Crystal; Space group; Functional; Largest longitudinal e [C/m²]; Largest longitudinal d [pC/N]; Largest shear d [pC/N]; Size of hydrostatic d [pC/N]; Largest longitudinal g [mV m/N]; Largest thickness coupling k2 [%]
Ta3SBr7; Cm; r2SCAN+rVV10 and r2SCAN; 0.20; 6.1; 6.8; 4.6; 142; 2.7